{"compound": "oxygen vacancy (V_O) in a-InGaZnO4", "system": "168-atom cell, configuration 4", "method": "r2SCAN + transition-state theory", "remark": "a learned potential made the glass; not checked against measurements", "log10 of the defect diffusion coefficient in cm²/s for charge state +2 at 100 °C": -20.6, "log10 of the defect diffusion coefficient in cm²/s for charge state +2 at 200 °C": -16.5, "log10 of the defect diffusion coefficient in cm²/s for charge state +2 at 300 °C": -13.8, "log10 of the defect diffusion coefficient in cm²/s for charge state +2 at 400 °C": -12.0}